formula; space group; theory; result
Au2InAlSe4; I-4; r2SCAN+rVV10; "ε2^inter(3 eV) 6.2; ε2^inter(5 eV) 6.9"
Sr₉As₄S₁₅; R3m; r2SCAN+rVV10; "band gap pressure coefficient -22.9 meV/GPa; computed dE_g/d ln V 0.97 eV; computed direct band gap deformation potential ∂Eg,dir/∂ln V 0.65 eV; bulk modulus −V(∂P/∂V) 42.1 GPa"
NbTaAg₆Te₈; P-4m2; r2SCAN+rVV10; energy separation ΔE to the next valence band 0.00 eV
Ni₄CaCs₅F₁₅; P6₃/mmc; r2SCAN+U; "nearest-neighbour Ni–F distance 2.00 Å; nearest-neighbour Ca–F distance 2.27 Å; nearest-neighbour Cs–F distance 3.05 Å"